DFT results

r2SCAN-D4//PBE0-D3(BJ) gives the gas-phase reaction SiH2(NHtBu)2 → SiH2(NH2)(NHtBu) + Me2C=CH2 (remark: not checked against measurements) a single-step barrier height in enthalpy at 298 K of 289.2 kJ/mol.